Computed values

r2SCAN run on β-Si3N4 (P63/m), nitrogen-on-silicon antisite defect, in the q = -3 charge state finished: Bader charge on a single N atom at 0.9 Å from the defect centre = -0.58 e, Bader charge on a single N atom at 1.3 Å from the defect centre = -1.58 e, Bader charge on a single N atom at 1.4 Å from the defect centre = -1.64 e, Bader charge on a single Si atom at 2.3 Å from the defect centre = 3.09 e, Bader charge on a single N atom at 2.4 Å from the defect centre = -2.21 e, Bader charge on a single Si atom at 2.6 Å from the defect centre = 3.06 e